First-principles data

r2SCAN+rVV10 gives La₆GeAs₃P₂ [C2/m, monoclinic] an imaginary part of the interband dielectric function at 0.5 eV of 20, an imaginary part of the interband dielectric function at 0.75 eV of 15, an imaginary part of the interband dielectric function at 1 eV of 9.7, an imaginary part of the interband dielectric function at 1.25 eV of 9.2, an imaginary part of the interband dielectric function at 1.5 eV of 8.8 and an imaginary part of the interband dielectric function at 2 eV of 7.5.